First-principles data

formula, system, functional, remark, result
Ru(CH2CHCHCH2)(PhEt) adsorbed on Ru(10-15) precovered with 11.8 H per nm², "1.69 nm² cell, PhEt: ethylbenzene", r²SCAN+rVV10//rev-vdW-DF2, "the same calculation in rev-vdW-DF2 missed its lab check on clean surfaces; an adsorbate's ring lies on the surface, and has nearly left its metal", "adsorption energy, with more negative values meaning stronger binding -3.52 eV; change in adsorbate binding energy from the clean surface (positive = weakened, negative = strengthened) 1.55 eV"
MoOF4 on the (110) surface of molybdenum precovered with 10.7 fluorine atoms per nm², supercell area of 1.12 nm², optB88-vdW//rev-vdW-DF2, "the same calculation in rev-vdW-DF2 missed its lab check on clean surfaces; the layer rearranges into a higher form than its reference, and a lower one may exist; an adsorbed state may be short-lived; the layer has a lower arrangement that the search missed", "adsorption energy, with more negative values meaning stronger binding -2.41 eV"
MoCl5 on the (001) face of fluorinated monoclinic HfO2 with 7.6 bridging F/nm², "intact molecule, surface coverage 0.95 nm^-2", RPBE-D3//r²SCAN+rVV10, "not checked against measurements; one of several forms of this termination; the surface is metastable, as it has a lower form", E_ad (negative values indicate attraction to the surface) -0.92 eV
HI adsorbed on Ir(111) precovered with 2.9 PF3 per nm², 1.03 nm² cell, optB88-vdW//rev-vdW-DF2, the same calculation in rev-vdW-DF2 missed its lab check on clean surfaces, "adsorption energy, with more negative values meaning stronger binding -0.82 eV"
EtOH adsorbed on bare Cu(110), "coverage 0.93 per nm², intact", r²SCAN+rVV10, this method missed its lab check, E_ad (negative values indicate attraction to the surface) -0.87 eV
AlEt3 adsorbed on bare wurtzite ZnO(10-10), "intact molecule, surface coverage 0.75 nm^-2", r²SCAN+rVV10, "not checked against measurements; counts from the monomer, though the vapour can be largely dimers", E_ad (negative values indicate attraction to the surface) -2.96 eV
"Br on Mo3Si(110), Si-terminated and precovered with 7.4 Br adatoms/nm²", supercell area of 1.35 nm², rev-vdW-DF2, this method missed its lab check on clean surfaces, "adsorption energy, with more negative values meaning stronger binding -1.88 eV; change in adsorbate binding energy from the clean surface (positive = weakened, negative = strengthened) 1.06 eV"
"HBr adsorbed on GaN(10-10), with one OH on each top Ga and one H on each top N", "coverage 1.01 per nm², intact", ωB97M-V//r²SCAN+rVV10, "not checked against measurements; at best metastable, as a reacted form is lower in r2SCAN+rVV10", E_ad (negative values indicate attraction to the surface) -0.32 eV